{"formula": "Al5B2N5P2", "sg": "R3m", "xc": "rev-vdW-DF2", "near-Fermi-level density of states (DOS, window half-width ≈ 0.4 eV) [states/eV per atom]": 0.272}